Calculated properties

At the optB88-vdW//rev-vdW-DF2 level, the reaction Rh(acac)(CO)2(g) + 3 N2O(g) → Rh(s) + 7 CO(g) + 7/2 H2(g) + 3 N2(g) (acac: acetylacetonate) (remark: this method missed its lab check, putting depositions too far uphill) shows a reaction energy from total electronic energies of 0.83 eV, a free energy change of the reaction at 200 °C, 1 bar of each gas of -6.94 eV, a free energy change of the reaction at 300 °C, 1 bar of each gas of -8.30 eV and a free energy change of the reaction at 400 °C, 1 bar of each gas of -9.67 eV.
At the scalar-relativistic ωB97M-V level, an isolated pair of neutral Co atoms (lowest electronic state found, head-on collision, by centre-of-mass energy) (remark: not checked against measurements) shows a distance of closest approach at 1 eV of 1.776 Å, a distance of closest approach at 3 eV of 1.599 Å, a distance of closest approach at 10 eV of 1.370 Å, a distance of closest approach at 30 eV of 1.150 Å, a distance of closest approach at 100 eV of 0.918 Å and a distance of closest approach at 300 eV of 0.713 Å.
According to ωB97M-V/SMD//B3LYP-D4 with no outer waters, the aqueous conversion of [Cu(NO3)(H2O)5]⁺ (octahedral, doublet, ligand bound by 1 O) to [Cu(NO3)(H2O)4]⁺ (square pyramidal, doublet, ligand bound by 1 O) (balanced by liquid water; ligand, in any protonation state: nitrate) (remark: not checked against measurements) has a standard Gibbs free energy change at 25 °C of 3.7 kJ mol⁻¹.
At the RPBE//rev-vdW-DF2 level, the reaction CHCHO* → HCO* + CH* on Ru(10-15) shows a reaction barrier measured from the adsorbed reactant of 0.56 eV.